{"formula": "ordered Hf0.5Ti0.5C", "sg": "P4/mmm", "xc": "r2SCAN", "cell volume per atom [Å³ per atom]": 11}
{"formula": "Na3V6N11", "sg": "P4bm", "case": "-1% uniaxial strain along [100]", "xc": "r2SCAN+D3(BJ)", "electron effective mass m* [m0]": 1.67}